Simulation summary

When a loss peak (mostly the O-H stretch of weakly hydrogen-bonded OH bonded to Si) in the infrared difference spectrum (after less before, reacting groups only, field normal to the surface, 20 cm-1 line width) of the step Al-O-H* + Hf(NMe2)4 → Al-O-Hf(NMe2)3* + HNMe2 (earlier: AlMe3 monomer binds at O-H and loses Me as CH4, then H2O replaces the grafted group's Me with OH, releasing CH4 (twice)) on (101) surface of α-cristobalite SiO₂ with 4.9 Q³ silanols/nm² (1.6 nm² cell) is calculated with r²SCAN+rVV10 (remark: not checked against measurements; the product may have lower forms), the infrared (IR) absorption intensity lost per simulation cell, as for one line of the same height is 71 km/mol. We ran r²SCAN+rVV10 on a loss peak (mostly the Si-H stretch of SiH bonded to three Si) in the infrared difference spectrum (after less before, reacting groups only, field normal to the surface, 20 cm-1 line width) of the step O-H* + O-MoO2Cl* → (O)2MoO2* + HCl (earlier: MoO2Cl2 binds at O-H and loses Cl as HCl) on (2×1)-reconstructed Si(100) surface with each dimer capped by one OH and one H and all OH on the same side of the row (1.2 nm² cell) (remark: not checked against measurements; the product may have lower forms) and found that its infrared (IR) absorption intensity lost per simulation cell, as for one line of the same height is 20 km/mol.